First-principles data

[rev-vdW-DF2] carbon (R-3m, no. 166), +2% equibiaxial strain in (0001): strain normal to the (0001) plane = 0.561 %
[PBEsol] CdHgSTe (P4/mmm, no. 123), 1.5 GPa: change in volume = -2.082 %
[PBEsol] ZrPt3S4Se4 (P2/m, no. 10) (remark: doubtful: the gap is so narrow that the bands may be crossed or inverted): calculated smallest direct gap = 0.436 eV
[LDA] W2SSe3 (P3m1): volume = 18.8 Å³ per atom